First-principles data

compound, system, method, net rise of the GeH over the first 13.06 fs [Å], net rise of the GeH over the first 23.64 fs [Å], net rise of the GeH over the first 39.04 fs [Å], net rise of the GeH over the first 56.64 fs [Å], net rise of the GeH over the first 77.33 fs [Å], net rise of the GeH over the first 99.96 fs [Å]
"Ge(100)-(2×1), with one SH and one H on each dimer, and every SH on the same side of the row", "recoil ejection of GeH from the surface, kick along the outward normal to the group GeH as a whole, which has 3 Ge-Ge bonds to the surface and whose Ge lies 2.34 Å below the highest atom, 1.28 nm² cell at 0 K, one trajectory after a recoil of 7.901 eV", r2SCAN molecular dynamics, 0.58, 1.00, 1.51, 2.00, 2.51, 3.00